{"compound": "MoWCl6Br2", "space_group": "Imm2", "method": "PBEsol", "remark": "doubtful: it includes the strain energy of another functional's geometry", "energy of mixing from WCl3Br and MoCl3Br in the Immm structure [meV/atom]": -6.392}